[DFT (LDA)] Mg1 S5 Se1 Zn5 in P3m1, P at the Se position (PSe), 1-in-4 replacement (remark: doubtful: it includes the strain energy of another functional's geometry): energy of substitution = 1.70 eV
[DFT-r2SCAN] Fe1 Se1 Te1 in P2/m, neutral He interstitial (He_i), supercell size: 24 atoms: max. displacement of host atoms = 0.108 Å